DFT results

formula; symmetry; system; functional; remark; substitution energy [eV]
BGa3P4; P-4m2; zinc substituting for gallium (site 2 of 2), 1 in 12; r2SCAN; -; 0.73
Pd-Cu-Sn compound PdCuSn4; Fmmm; cadmium substituting for copper, 1 in 4; PBEsol; doubtful; 0.04
hafnium titanium nitride (Hf5TiN6); P-6m2; vanadium substituting for titanium, 1 in 4; PBEsol; -; 1.74
LiCuAl2Se4; I-4; Zn substituting for Li, 1 in 8; PBEsol; doubtful; 2.57